Ga2AlBP4 [P3m1]; HSE06; unit-cell parameter a: 3.690 Å; c: 12.35 Å; ρ: 3.435 g/cm³; average nearest-neighbor distance: 2.217 Å; minimum first-shell distance around B: 1.989 Å; first-shell B bond distance (max.): 2.218 Å
Mg2PdIn [P4/mmm]; LDA; minimum optical phonon frequency ω_min at the Γ point (imaginary modes negative): 73.81 cm^-1
Zr3Ti6CN2 [C2/m], +2.4% (001) biaxial strain; r2SCAN+SOC; theoretical energy gap: 0.0 eV
CdZrSeO6 [P312]; GW (G₀W₀@r2SCAN); theoretical minimum direct band gap: 3.623 eV
ScTiGe [P4/nmm]; PBEsol; volume per atom: 18 A^3/atom
Nb2RhNiCu2Al2 [P-4m2]; PBEsol; minimum optical phonon frequency ω_min at the Γ point (imaginary modes negative): 47.17 cm^-1; 300 K lattice-scattering resistivity in the basal plane: 65.58 μΩ·cm; c-axis electron-phonon resistivity at room temperature: 64.83 μΩ·cm; EPC constant λ: 0.546; electronic mean free path at room temperature: 3.059 nm
Sc5Co4Ni [P4/mmm], +0.8% uniaxial deformation along [100]; HISS; net magnetic moment μ: 0.2 μB per atom
ordered W0.5Mo0.5Ru [Pmmm]; PET-OMat-S (machine-learned potential); ΔEf: 0.1 eV per atom